DFT results

A P atom (in PH2; bonded to 2 H, and to C of the surface) of reacted PH3 (split into PH2 (on C) and H (on Si)) on bare 4H-SiC(11-20) (coverage 0.93 per nm²) was studied in HSE06 ΔSCF on r2SCAN+rVV10 geometries (remark: not checked against measurements; other products may be lower), where its P 2p3/2 binding energy shift relative to P bonded to 3 H in gas-phase PH3 equals -0.39 eV. Within r2SCAN ΔSCF on r2SCAN+rVV10 geometries, a P atom (bonded to 3 Cl, and to Rh of the surface) of intact adsorbed PCl3 on clean Rh(111) (adsorbate coverage of 1.01 per nm²) (remark: not checked against measurements; at best metastable, as a reacted form is lower) is found to have a P 2p3/2 BE shift from P with 3 bonded Cl neighbors in PCl3 vapor (WF of the adsorbate-free surface added) of -2.74 eV, a phosphorus 2p3/2 chemical shift (initial-state part, relative to phosphorus bonded to 3 Cl in PCl3 vapour, after adding the work function of the surface without adsorbates) of 0.86 eV and a final-state (FS) term of the P 2p3/2 CLS (ref. P bound to 3 Cl in PCl3 gas, adsorbate-free surface WF added) of -3.60 eV.